Within ωB97M-V/SMD//B3LYP-D4, the first intermediate in the aqueous cleavage of the Si-O bond of Si(OH)3-OH by water (3 further explicit waters, in pure water, associative path; at this point: adduct) is found to have a Wiberg bond index (WBI) for the Si-O bond to the departing group of 0.63, a q_IAO(central Si) of 1.89 e and an IAO charge on the leaving O of -0.95 e.
the second intermediate in the aqueous cleavage of the Si-O bond of Si(OH)2-O in the ring Si(OH)2O(SiH2O) (a cluster model of strained SiO2) by acid hydrolysis with H3O⁺ (3 further explicit waters, etchant at 1 mol/L, associative path; at this point: adduct) was studied in ωB97M-V/SMD//B3LYP-D4, where its Wiberg bond index (WBI) for the Si-O bond to the departing group equals 0.67, its q_IAO(central Si) equals 1.89 e and its IAO charge on the leaving O equals -1.05 e.
Within ωB97M-V/SMD//B3LYP-D4, INT2 for Si–O cleavage by H3PO4 in the SiO2 cluster model Si(OH)3-OSiH3 in aqueous solution (3 further explicit waters, etchant at 1 mol/L, associative path; at this point: adduct) is found to have a Wiberg bond index (WBI) for the Si-O bond to the departing group of 0.38, a q_IAO(central Si) of 1.88 e and an IAO charge on the leaving O of -0.84 e.
Within ωB97M-V/SMD//B3LYP-D4, the intermediate in the aqueous cleavage of the Si-O bond of Si(CH3)(OH)2-OSiH3 (a cluster model of a low-k organosilicate) by water (helped by F⁻) (3 further explicit waters, etchant at 1 mol/L, associative path; at this point: adduct) is found to have a Wiberg bond index (WBI) for the Si-O bond to the departing group of 0.58, a q_IAO(central Si) of 1.78 e and an IAO charge on the leaving O of -1.04 e.
the second intermediate in the aqueous cleavage of the Si-O bond of Si(NHSiH3)(OSiH3)(OH)-OSiH3 (a cluster model of silicon oxynitride) by HF (3 further explicit waters, etchant at 1 mol/L, associative path; at this point: adduct) was studied in ωB97M-V/SMD//B3LYP-D4, where its Wiberg bond index (WBI) for the Si-O bond to the departing group equals 0.67, its q_IAO(central Si) equals 1.88 e, its IAO charge on the leaving O equals -1.01 e and its WBI of the newly formed Si–F bond equals 0.52.
the fifth intermediate in the aqueous cleavage of the Si-O bond of Si(NH2)2(OH)-OSiH3 (a cluster model of silicon oxynitride) by water (helped by H3PO4) (3 further explicit waters, etchant at 1 mol/L, associative path; at this point: adduct) was studied in ωB97M-V/SMD//B3LYP-D4, where its Wiberg bond index (WBI) for the Si-O bond to the departing group equals 0.69, its q_IAO(central Si) equals 1.85 e and its IAO charge on the leaving O equals -1.02 e.
the first transition state in the aqueous cleavage of the Si-O bond of Si(OSiH3)(OH)F-OSiH3 (a cluster model of SiO2) by acid hydrolysis with H3O⁺ (3 further explicit waters, etchant at 1 mol/L, associative path; at this point: Si-O forms) was studied in ωB97M-V/SMD//B3LYP-D4, where its Wiberg bond index (WBI) for the Si-O bond to the departing group equals 0.72, its q_IAO(central Si) equals 1.96 e, its IAO charge on the leaving O equals -1.02 e and its Si-O WBO (bond being formed) equals 0.21.
Within ωB97M-V/SMD//B3LYP-D4, the first TS in the Si-O bond-breaking reaction of HF2⁻(aq) with the SiO2 model cluster Si(OH)F2-OSiH3 (2 further explicit waters, etchant at 1 mol/L, associative path; at this point: Si-F forms) is found to have a Wiberg bond index (WBI) for the Si-O bond to the departing group of 0.73, a q_IAO(central Si) of 2.02 e, an IAO charge on the leaving O of -1.02 e and a Si-F WBO (bond being formed) of 0.17.
Within ωB97M-V/SMD//B3LYP-D4, the third transition state in the aqueous cleavage of the Si-O bond of Si(OPO(OH)2)(OSiH3)2-OSiH3 (a cluster model of SiO2) by H3PO4 (3 further explicit waters, etchant at 1 mol/L, associative path; at this point: Si-O breaks) is found to have a Wiberg bond index (WBI) for the Si-O bond to the departing group of 0.25, a q_IAO(central Si) of 1.90 e and an IAO charge on the leaving O of -0.84 e.
the second intermediate in the aqueous cleavage of the Si-O bond of Si(OSiH3)2(NH2)-OSiH3 (a cluster model of silicon oxynitride) by HF with H3O⁺ (3 further explicit waters, etchant at 1 mol/L, its parts already together, associative path; at this point: adduct) was studied in ωB97M-V/SMD//B3LYP-D4, where its Wiberg bond index (WBI) for the Si-O bond to the departing group equals 0.53, its q_IAO(central Si) equals 1.84 e, its IAO charge on the leaving O equals -0.96 e and its WBI of the newly formed Si–F bond equals 0.51.
the intermediate in the aqueous cleavage of the Si-O bond of Si(CH3)(OH)2-OSiH3 (a cluster model of a low-k organosilicate) by water (helped by H3PO4) (3 further explicit waters, etchant at 1 mol/L, associative path; at this point: adduct) was studied in ωB97M-V/SMD//B3LYP-D4, where its Wiberg bond index (WBI) for the Si-O bond to the departing group equals 0.57, its q_IAO(central Si) equals 1.78 e and its IAO charge on the leaving O equals -1.00 e.
the third transition state in the aqueous cleavage of the Si-O bond of Si(CH2NH2)(OH)2-OSiH3 (a cluster model of a low-k film or a silane's monolayer) by water (helped by H3PO4) (3 further explicit waters, etchant at 1 mol/L, associative path; at this point: Si-O breaks and H transfer) was studied in ωB97M-V/SMD//B3LYP-D4, where its Wiberg bond index (WBI) for the Si-O bond to the departing group equals 0.43, its q_IAO(central Si) equals 1.76 e and its IAO charge on the leaving O equals -0.92 e.
Within ωB97M-V/SMD//B3LYP-D4, the third transition state in the aqueous cleavage of the Si-O bond of Si(OH)2F-OSi(OH)3 (a cluster model of SiO2) by water (helped by NH3) (3 further explicit waters, etchant at 1 mol/L, associative path; at this point: Si-O breaks) is found to have a Wiberg bond index (WBI) for the Si-O bond to the departing group of 0.23, a q_IAO(central Si) of 1.94 e and an IAO charge on the leaving O of -1.04 e.
Within ωB97M-V/SMD//B3LYP-D4, the intermediate minimum on the reaction profile for Si–O scission by the F⁻ anion in the water-solvated SiO2 model cluster Si(OSiH3)(OH)2-OH (3 further explicit waters, etchant at 1 mol/L, associative path; at this point: adduct) is found to have a Wiberg bond index (WBI) for the Si-O bond to the departing group of 0.69, a q_IAO(central Si) of 1.90 e, an IAO charge on the leaving O of -0.91 e and a WBI of the newly formed Si–F bond of 0.46.
the third intermediate in the aqueous cleavage of the Si-O bond of SiF3-OB(OH)3⁻ (a cluster model of borosilicate glass) by HF2⁻ (3 further explicit waters, etchant at 1 mol/L, associative path; at this point: adduct) was studied in ωB97M-V/SMD//B3LYP-D4 (remark: continuum solvation is poor at so high a charge), where its Wiberg bond index (WBI) for the Si-O bond to the departing group equals 0.40, its q_IAO(central Si) equals 1.97 e and its IAO charge on the leaving O equals -0.74 e.
SiF3-OH(aq) (starting species, no attack yet on the dash-marked bond) was studied in ωB97M-V/SMD//B3LYP-D4, where its Wiberg bond index (WBI) for the Si-O bond to the departing group equals 0.82, its q_IAO(central Si) equals 2.16 e, its IAO charge on the leaving O equals -0.90 e, its highest occupied molecular orbital (HOMO) energy equals -13.021 eV and its E(LUMO) (may correspond to a diffuse state) equals 0.587 eV.
Within ωB97M-V/SMD//B3LYP-D4, TS2 of the aqueous Si(OH)2F-OSi(OH)3 + H2O reaction (Si–O cleavage, cluster model of SiO2) (3 further explicit waters, in pure water, associative path; at this point: H transfer) is found to have a Wiberg bond index (WBI) for the Si-O bond to the departing group of 0.58, a q_IAO(central Si) of 1.93 e and an IAO charge on the leaving O of -1.05 e.
Within ωB97M-V/SMD//B3LYP-D4, the Si-O scission intermediate (SiO2 model cluster: Si(OH)F2-OSiH3, etching species: H2PO4⁻, solvent: water) (3 further explicit waters, etchant at 1 mol/L, associative path; at this point: adduct) is found to have a Wiberg bond index (WBI) for the Si-O bond to the departing group of 0.69, a q_IAO(central Si) of 1.96 e and an IAO charge on the leaving O of -1.03 e.
the first transition state in the aqueous cleavage of the Si-O bond of Si(CH3)3-OSi(OH)3 (a cluster model of a silylated oxide or low-k film) by H2O2 (keeping its O-O bond) (3 further explicit waters, etchant at 1 mol/L, associative path; at this point: Si-O forms and 2 H transfers) was studied in ωB97M-V/SMD//B3LYP-D4, where its Wiberg bond index (WBI) for the Si-O bond to the departing group equals 0.44, its q_IAO(central Si) equals 1.50 e, its IAO charge on the leaving O equals -1.02 e and its Si-O WBO (bond being formed) equals 0.38.
the second transition state in the aqueous cleavage of the Si-O bond of SiF3-OSiH3 (a cluster model of SiO2) by HCl (3 further explicit waters, etchant at 1 mol/L, its parts already together, associative path; at this point: H transfer) was studied in ωB97M-V/SMD//B3LYP-D4, where its Wiberg bond index (WBI) for the Si-O bond to the departing group equals 0.61, its q_IAO(central Si) equals 2.04 e and its IAO charge on the leaving O equals -0.99 e.
Within ωB97M-V/SMD//B3LYP-D4, the first intermediate in the aqueous cleavage of the Si-O bond of Si(OH)3-OB(OH)2 (a cluster model of borosilicate glass) by HF (3 further explicit waters, etchant at 1 mol/L, associative path; at this point: adduct) is found to have a Wiberg bond index (WBI) for the Si-O bond to the departing group of 0.53, a q_IAO(central Si) of 1.92 e, an IAO charge on the leaving O of -0.88 e and a WBI of the newly formed Si–F bond of 0.48.
the first transition state in the aqueous cleavage of the Si-O bond of SiH2(OSiH3)-OSiH3 (a cluster model of hydrogen silsesquioxane) by HF2⁻ (3 further explicit waters, etchant at 1 mol/L, associative path; at this point: Si-F forms) was studied in ωB97M-V/SMD//B3LYP-D4, where its Wiberg bond index (WBI) for the Si-O bond to the departing group equals 0.71, its q_IAO(central Si) equals 1.34 e, its IAO charge on the leaving O equals -1.01 e and its Si-F WBO (bond being formed) equals 0.20.
Within ωB97M-V/SMD//B3LYP-D4, the second intermediate species formed when an aqueous HF2⁻ ion breaks the silicon–oxygen bond of the SiO2 model compound SiF3-OSi(OSiH3)3 (3 further explicit waters, etchant at 1 mol/L, associative path; at this point: adduct) is found to have a Wiberg bond index (WBI) for the Si-O bond to the departing group of 0.54, a q_IAO(central Si) of 1.98 e and an IAO charge on the leaving O of -1.02 e.
Within ωB97M-V/SMD//B3LYP-D4, the second transition state in the aqueous cleavage of the Si-O bond of Si(OH)2-O in the ring Si(OH)2O(SiH2O)4 (a cluster model of SiO2) by F⁻ (3 further explicit waters, etchant at 1 mol/L, associative path; at this point: Si-O breaks) is found to have a Wiberg bond index (WBI) for the Si-O bond to the departing group of 0.21, a q_IAO(central Si) of 1.93 e and an IAO charge on the leaving O of -1.02 e.
Within ωB97M-V/SMD//B3LYP-D4, the Si(OH)3-OSiH3 cluster model of SiO2 at the second transition state of silicon–oxygen bond scission by HF2⁻ in aqueous medium (no further explicit waters, etchant at 1 mol/L, associative path; at this point: Si-O breaks and H transfer) is found to have a Wiberg bond index (WBI) for the Si-O bond to the departing group of 0.27, a q_IAO(central Si) of 1.94 e and an IAO charge on the leaving O of -0.95 e.
Within ωB97M-V/SMD//B3LYP-D4, the first transition state in the aqueous cleavage of the Si-O bond of SiF2-O in the ring SiF2O(SiH2O)3 (a cluster model of SiO2) by water (3 further explicit waters, in pure water, associative path; at this point: Si-O forms) is found to have a Wiberg bond index (WBI) for the Si-O bond to the departing group of 0.73, a q_IAO(central Si) of 2.02 e, an IAO charge on the leaving O of -1.01 e and a Si-O WBO (bond being formed) of 0.22.
the first transition state in the aqueous cleavage of the Si-O bond of Si(OH)2F-OSiH3 (a cluster model of SiO2) by HF (3 further explicit waters, etchant at 1 mol/L, associative path; at this point: Si-F forms and 2 H transfers) was studied in ωB97M-V/SMD//B3LYP-D4, where its Wiberg bond index (WBI) for the Si-O bond to the departing group equals 0.72, its q_IAO(central Si) equals 1.97 e, its IAO charge on the leaving O equals -1.02 e and its Si-F WBO (bond being formed) equals 0.19.
Within ωB97M-V/SMD//B3LYP-D4, the 3rd TS for Si-O cleavage with NH2O⁻(aq) as the etching species and the SiF3-OSiH3 cluster standing in for SiO2 (3 further explicit waters, etchant at 1 mol/L, associative path; at this point: Si-N breaks) is found to have a Wiberg bond index (WBI) for the Si-O bond to the departing group of 0.65, a q_IAO(central Si) of 1.97 e and an IAO charge on the leaving O of -1.03 e.
the first TS in the Si-O bond-breaking reaction of HF2⁻(aq) with the SiO2 model cluster Si(OSiH3)2F-OSiH3 (3 further explicit waters, etchant at 1 mol/L, associative path; at this point: Si-F forms) was studied in ωB97M-V/SMD//B3LYP-D4, where its Wiberg bond index (WBI) for the Si-O bond to the departing group equals 0.72, its q_IAO(central Si) equals 1.97 e, its IAO charge on the leaving O equals -1.01 e and its Si-F WBO (bond being formed) equals 0.13.
Within ωB97M-V/SMD//B3LYP-D4, the second transition state in the aqueous cleavage of the Si-O bond of Si(OH)3-OZr(OH)3 (a cluster model of a silicate of Zr) by H3PO4 (3 further explicit waters, etchant at 1 mol/L, associative path; at this point: Si-O breaks) is found to have a Wiberg bond index (WBI) for the Si-O bond to the departing group of 0.19, a q_IAO(central Si) of 1.91 e and an IAO charge on the leaving O of -0.81 e.
the intermediate in the aqueous cleavage of the Si-O bond of Si(OH)3-OH by HCl (3 further explicit waters, etchant at 1 mol/L, its parts already together, associative path; at this point: adduct) was studied in ωB97M-V/SMD//B3LYP-D4, where its Wiberg bond index (WBI) for the Si-O bond to the departing group equals 0.46, its q_IAO(central Si) equals 1.80 e, its IAO charge on the leaving O equals -0.72 e and its WBI of the newly formed Si–Cl bond equals 0.48.
Within ωB97M-V/SMD//B3LYP-D4, the second transition state in the aqueous cleavage of the Si-O bond of SiF2-O in the ring SiF2O(SiH2O) (a cluster model of strained SiO2) by water (3 further explicit waters, in pure water, associative path; at this point: H transfer) is found to have a Wiberg bond index (WBI) for the Si-O bond to the departing group of 0.51, a q_IAO(central Si) of 1.97 e and an IAO charge on the leaving O of -1.04 e.